Simulation summary

Compound  Space group  Case  Method  Density of states within about 0.4 eV of the Fermi level [states/eV per atom]
InSnSb₂  R-3m, #166  Mg-on-In substitution (MgIn), 1 out of 7  HSE  0.467
BaLa₂Zn₃  P4/mmm, #123  -  HISS  0.702